DFT results

WC gives the (100) surface of MgCd<sub>2</sub>S<sub>3</sub> (Cmc2<sub>1</sub>, No. 36) (d<sub>slab</sub> = 12.2 Å) (remark: doubtful: it includes the strain energy of another functional's geometry) a surface energy γ of 0.47 J/m2.
WC gives the (010) surface of Ca<sub>3</sub>Pt<sub>4</sub>Ga<sub>2</sub> (C2/m, No. 12) (d<sub>slab</sub> = 4.2 Å) (remark: doubtful: it includes the strain energy of another functional's geometry) a surface energy γ of 1.22 J/m2.
PET-OMat-S (machine-learned potential) gives the (001) surface of CrAsTe (P2<sub>1</sub>3, No. 198) (d<sub>slab</sub> = 12.5 Å) a surface energy γ of 0.59 J/m2.
MS1 gives the (010) surface of Cs2CaCd2S4 (C2/m) (6.3 Å film) (remark: doubtful: it includes the strain energy of another functional's geometry) a surface energy γ of 0.51 J/m2.
PET-OMat-S (machine-learned potential) gives the (100) surface of TaNi<sub>5</sub> (C2/m, No. 12) (d<sub>slab</sub> = 11.4 Å) a surface energy γ of 2.37 J/m2.
MACE-MPA-0+D3(BJ) (machine-learned potential) predicts that the (010) surface of KHO (P2<sub>1</sub>/c, No. 14) (d<sub>slab</sub> = 5.9 Å) has a surface energy γ of 0.47 J/m2.
BLYP gives the (11-20) surface of CaMgAu<sub>2</sub> (R-3m, No. 166) (d<sub>slab</sub> = 4.7 Å) (remark: doubtful: it includes the strain energy of another functional's geometry) a surface energy γ of 0.72 J/m2.
DFT (PBEsol) gives the (110) surface of Ti3Co2 (P4/mmm) (8.3 Å film) a surface energy γ of 1.97 J/m2.